Simulation summary

Q: What does LAK on r2SCAN geometries give for an O atom (neighbours Zn at 1.97 Å (which has 4 O), In at 2.14 Å (3 O), In at 2.19 Å (6 O), In at 2.25 Å (5 O); 2.92 Å from the defect) at an O vacancy holding one H (charge 0; as H on metal; the missing O was bonded to 2 In and 2 Zn; nearest metals Zn at 1.8 Å, Zn at 2.0 Å, Ga at 3.3 Å, In at 3.3 Å and In at 3.4 Å) in low-density non-crystalline InGaZnO$_{4}$ (mass density 5.24 g/cm³) (remark: not checked against measurements; a learned potential made the glass; it may ionize in a larger cell; this form is never the stable one in HSE06)?
A: The ¹⁷O a$_{iso}$ is -107 MHz, the ¹⁷O HFC tensor principal value of least magnitude is -90.0 MHz, the ¹⁷O hyperfine principal value (intermediate in magnitude) is -91.0 MHz and the ¹⁷O hyperfine coupling A$_{zz}$ (largest-magnitude principal value) is -139 MHz.